Calculated properties

## MoZrN2 (P63/mmc)
r2SCAN meta-GGA results
volume: 11.0 Å³/atom

## Al4PN3 (P-43m, #215)
DFT (PBEsol) results
volume: 12.7 Å³/atom